Calculations on γ-Y2Si2O7(010) with DFT (r2SCAN) yield an ionization energy of 6.66 eV.